BaCaNi2Si2 [P4mm], Cu substituting for Ni, 1 in 8; SG4; density of states within about 0.4 eV of the Fermi level: 0.693 states/eV per atom
BaNi2Si, slab model of the (100) surface, approximately 10 Å thick, with La on the outermost Ba sites; optPBE-vdW; density of states within about 0.2 eV of the Fermi level: 0.782 states/eV per atom
MgIrCuAl [F-43m, cubic]; hybrid DFT (HSE06) (remark: doubtful: the k-mesh, or the interpolation on it, may be too coarse); density of states within about 0.4 eV of the Fermi level: 0.309 states/eV per atom
L12 FePd3 [Pm-3m, cubic], antimony at the iron position (Sb(Fe)), 25% Sb-doped; LDA (VWN); density of states within about 0.4 eV of the Fermi level: 1.008 states/eV per atom; spin polarisation near the Fermi level: -46.87 %; net spin moment of the cell: 12.5 μB; largest spin moment on one atom: 3.251 μB
Ba3Hg10In [C2/m, monoclinic], tin at the mercury position (Sn(Hg)) (10-fold site), 1 in every 20 substituted; DFT (r2SCAN); substitution energy: 0.04 eV
Sr4Mg4GaSn3 [Pm, monoclinic]; DFT-PBEsol; volume: 28.2 Å³ per atom
B27 YCu, neutral copper self-interstitial (Cu(i)), 32-atom cell, Cu-rich growth conditions; r2SCAN+rVV10; formation energy: 1.07 eV
TiSnTe4 [I-4], Sb substituting for Sn, 1 in 5; hybrid DFT (HSE06); substitution energy: 0.84 eV
Cs2CuAuCl2Br4 [I4/mmm, tetragonal], (100) facet, d_slab = 14.9 Å; DFT (r2SCAN); ionization potential: 6.02 eV
Ti2WCuAl8 [Amm2, orthorhombic], mercury at the aluminum position (Hg(Al)) (next to 6 Al, 2 Cu, 2 Ti and 2 W), 1 in every 24 substituted; DFT-PBEsol; density of states within about 0.4 eV of the Fermi level: 0.431 states/eV per atom
RbNaSe [P4/nmm]; DFT-PBEsol; theoretical band gap: 1.94 eV
CdSnZn2O4 [Pm, monoclinic], indium at the cadmium position (In(Cd)), 1 in every 4 substituted; r2SCAN+D3(BJ) (remark: doubtful: the moment doesn't fit the electron count, so bands are partly filled on this k-mesh); net spin moment of the cell: 0.556 μB; largest spin moment on one atom: 0.030 μB